When HgBeTe2 in I-42d is calculated with PBEsol, with HSE06's band energies (remark: not converged), the electron mobility μn parallel to c (tetragonal, trigonal or hexagonal symmetry) is 370 cm2/V·s.